Calculated properties

bare NiAl (110) substrate, surface Ni atom (bonded to 6 Al and 3 Ni, and to Ti of the adsorbate; 0.2 Å below the adsorbate-free surface's top heavy atom) beside intact adsorbed TiF4, 1.08 nm⁻² coverage by r²SCAN+rVV10 -> shortest Ni-Al bond distance 2.34 Å, maximum Ni–Al bond length 2.63 Å, shortest Ni-Ni bond distance 2.70 Å, largest bond length d(Ni–Ni) 2.77 Å, nickel–titanium bond distance to the adsorbate 2.24 Å